Calculations on the gas-phase reaction Al(CH3CH(CH2)CH3)Br2 → Al(CH3)Br2 + CH3CHCH2 with optB88-vdW//PBE0-D3(BJ) (remark: the same calculation in ωB97M-V missed its lab check on main-group barriers) yield an activation enthalpy ΔH‡ at 298 K, one step of 133.3 kJ mol⁻¹.
Calculations on AlF adsorbed on Al/Ni-terminated NiAl(110) with rev-vdW-DF2 (remark: this method missed its lab check) yield an adsorption energy E_ads (negative = bound) of -2.16 eV and a formation energy referenced to solid Al and gas-phase HF and H2 of -2.11 eV.
Calculations on a shorted capacitor of tetragonal (P4mm) BaTiO3 (001) between RuO2-ended SrRuO3(001) electrodes (13 cation planes thick, ending in BaO, cubic perovskite SrRuO3 strained to fit the film, abrupt single-domain model) with HSE06 band edges on the r2SCAN+rVV10 line-up (remark: this method missed its lab check; sensitive to spin) yield an electron Schottky barrier height with polarization pointing away from the interface of 1.37 eV, an n-type Schottky barrier with polarisation pointing towards the interface of 0.82 eV, a hole injection barrier at the electrode from which the polarization points away of 1.94 eV and a hole Schottky barrier height with polarization pointing toward the interface of 2.48 eV.
Calculations on the reaction Hf(tfac)2* + Htfac(g) → Hf(tfac)3* + H* (on O) (tfac = trifluoroacetylacetonate) at a top Hf atom (originally bonded to 5 O) on bare amorphous HfO2 (1.19 nm² cell) with rev-vdW-DF2//r2SCAN+rVV10 (remark: not checked against measurements; a state may be metastable; crowded by its periodic images; one patch of a glass that a learned potential made) yield a ligand uptake energy (negative = exothermic) of -0.84 eV.